Simulation summary

[r2SCAN+rVV10] KMgPaTe3 (P21/m): calculated direct gap Eg^dir = 0.39 eV
[DFT (r2SCAN)] IrSr4Ge (C2/c): resistivity–mean free path product along the worst axis = 181 ×10⁻¹⁶ Ω m²
[hybrid DFT (HSE06)] CrMgRb2F6 (I4/mmm): largest absolute integrated magnetization in any Cr atomic sphere = 3.15 μ_B
[DFT (r2SCAN)] AlIr2Sr2Si (P4mm): principal component of the electric field gradient at the iridium site = 13.3 ×10²¹ V/m², EFG asymmetry (Ir) = 0.24, absolute value of eQV_zz/h at the iridium nucleus = 262 MHz, highest pure quadrupole resonance frequency of iridium = 132 MHz
[DFT (r2SCAN)] AlZnIrCa (C2/m), Ir-193 Moessbauer spectrometry: Mössbauer quadrupole splitting of iridium = -0.73 mm/s, principal component of the electric field gradient at the iridium site = -4.76 ×10²¹ V/m², EFG asymmetry (Ir) = 0.03
[DFT (r2SCAN)] Au2Cu5Pd4 (C2/m), Au-197 Moessbauer spectrometry: Mössbauer quadrupole splitting of gold = -0.57 mm/s, principal component of the electric field gradient at the gold site = -5.24 ×10²¹ V/m², EFG asymmetry (Au) = 0.38
[DFT (r2SCAN)] SnGa2AuBa (I4mm), Au-197 Moessbauer spectrometry: Mössbauer quadrupole splitting of gold = 0.04 mm/s
[r2SCAN+U] FeCo3MgO8 (C2/m): me* (DOS) = 13 m_0, electron effective density of states (Nc) at room temperature = 1.1e+21 cm⁻³, energy separation to the next conduction band of the same spin = 0.00 eV, effective mass of holes = 2.5 m_0, hole DOS mass mdh = 4.5 m_0, Nv at room temperature = 2.4e+20 cm⁻³
[r2SCAN shifted to the HSE06 gap] Ca3F7 (C2/m): Abbe coefficient = 8.1
[DFT (r2SCAN)] GaIrRhNb (I-4m2), Ir-193 Moessbauer spectrometry: Mössbauer quadrupole splitting of iridium = -0.47 mm/s, principal component of the electric field gradient at the iridium site = -3.06 ×10²¹ V/m², EFG asymmetry (Ir) = 0.00
[DFT (r2SCAN)] K2Al2Sb2O7 (P-3m1), at 300 K: median phonon scattering time for heat-carrying modes in the direction of best heat conduction = 2.0 ps
[HSE06 with spin–orbit coupling] La2HfO5 (Pnma), electrons: Seebeck coefficient (1e+21 cm⁻³ doping, 300 K) = -49 μV K⁻¹
[r2SCAN with HSE06 band edges] Nb2Ba4O9 (P63/m), Ti on the Nb site (Ti_Nb), optimal growth conditions for forming the defect: E_f(q = 0, EF = E_VBM) = 1.40 eV, E_f(q = -1, EF = E_VBM) = 2.82 eV
[r2SCAN with spin–orbit coupling] Pt4Pd3Fe (I4/mmm): orbital moment per Fe atom (M ∥ c) = 0.077 μ_B, orbital moment per Pt atom (M ∥ c) = 0.092 μ_B, iron orbital moment m_orb for S ∥ a = 0.076 μ_B, platinum orbital moment m_orb for S ∥ a = 0.127 μ_B
[DFT (r2SCAN)] Zn3AuSc4 (P4/mmm): principal component of the electric field gradient at the gold site = 0.99 ×10²¹ V/m², EFG asymmetry (Au) = 0.00
[DFT (r2SCAN)] ScAuO2 (P63/mmc), Au-197 Moessbauer spectrometry: Mössbauer quadrupole splitting of gold = -2.97 mm/s, principal component of the electric field gradient at the gold site = -28.0 ×10²¹ V/m², EFG asymmetry (Au) = 0.00
[r2SCAN+rVV10] Ca4AuBiO (I4mm), 197Au Mössbauer spectrum: Mössbauer quadrupole splitting of gold = 2.93 mm/s, principal component of the electric field gradient at the gold site = 27.7 ×10²¹ V/m², EFG asymmetry (Au) = 0.00
[DFT (r2SCAN)] Al2Au2Mg2Ca (R-3m), Au-197 Moessbauer spectrometry: Mössbauer quadrupole splitting of gold = 1.93 mm/s, principal component of the electric field gradient at the gold site = 18.2 ×10²¹ V/m², EFG asymmetry (Au) = 0.00
[r2SCAN with spin–orbit coupling] CrZrB (P4/nmm): MAE per unit volume = 0.032 MJ/m³, E_MCA = 0.0078 meV per magnetic atom
[r2SCAN with spin–orbit coupling] Fe3TeO8 (P2): MAE per unit volume = 0.036 MJ/m³, E_MCA = 0.0095 meV per magnetic atom
[r2SCAN with spin–orbit coupling] SnFeNb6 (Pm-3): orbital magnetic moment of niobium with spins along the b axis = -0.006 μ_B, orbital magnetic moment of iron with spins along the b axis = 0.059 μ_B, orbital moment per Fe atom (M ∥ c) = 0.057 μ_B
[DFT (r2SCAN)] RhMn5Ti6 (Immm): Curie point = 788 K, MFA critical temperature Tc = 1000 K, ΘCW = 1000 K, energy width of the spin-wave spectrum = 481 meV
[r2SCAN with spin–orbit coupling] Bi2GeO5 (C2/c), holes in the valence band (remark: The holes are so heavy that they may hop rather than move in bands, which the calculation assumes): maximum PF/τ at room temperature = 12 ×10¹⁰ W/(m K² s), maximum PF/τ at 600 K = 13 ×10¹⁰ W/(m K² s), maximum PF/τ at 900 K = 14 ×10¹⁰ W/(m K² s)
[hybrid DFT (HSE06)] Cu2SiTe3 (Cc), native Si interstitial (Si_i): trap level Et − Ev (-/2-) = 0.81 eV, trap depth Ec − Et (-/2-) = 0.06 eV
[r2SCAN+rVV10 with HSE06 band edges] I4/mmm Sr2ZnN2(110) on Pnma Cd2GeAs4(001): valence band step from Cd2GeAs4 to Sr2ZnN2 = -1.25 eV, conduction band step from Cd2GeAs4 to Sr2ZnN2 = -0.36 eV
[r2SCAN with spin–orbit coupling] Sr6P3N (R-3) (remark: The undoped crystal's own electrons and holes change the coefficient by 10 μV/K or more up to 10¹⁸ per cm³ at 900 K, and the second set's often at heavier doping and lower temperature too. Those values hang on the gap, and on giving electrons and holes the same relaxation time. r2SCAN usually makes a gap too narrow; The holes are so heavy that they may hop rather than move in bands, which the calculation assumes): intrinsic σ/τ along the a axis at 600 K = 0.00012 ×10¹⁸ per Ω m s, intrinsic electrical conductivity in the c direction divided by the relaxation time at 600 K = 0.00013 ×10¹⁸ per Ω m s
[r2SCAN+rVV10] NpLi3Cl8 (R-3m): Js = 0.083 T
[DFT (r2SCAN)] Ga2Pt2ThLi (P-3m1): principal component of the electric field gradient at the platinum site = 17.7 ×10²¹ V/m²
[r2SCAN with spin–orbit coupling] Mn2MoV3 (P4/mmm): MAE per unit volume = -0.46 MJ/m³, E_MCA = -0.048 meV per magnetic atom
[r2SCAN+rVV10 with HSE06 band edges] tetragonal ZnSnAs2(100)/cubic CuI(100), lattice match 2 (remark: not checked against measurements): valence band step from CuI to ZnSnAs2 = 0.06 eV
[r2SCAN with spin–orbit coupling] IrFe4Ti5 (P4/mmm): orbital moment per Ir atom (M ∥ c) = 0.014 μ_B, iridium orbital moment m_orb for S ∥ a = 0.027 μ_B
[HSE06 with spin–orbit coupling] ZnGeAs2 (P-4m2), holes in the valence band: maximum PF/τ at room temperature = 7.1 ×10¹⁰ W/(m K² s), maximum PF/τ at 600 K = 27 ×10¹⁰ W/(m K² s), maximum PF/τ at 900 K = 58 ×10¹⁰ W/(m K² s)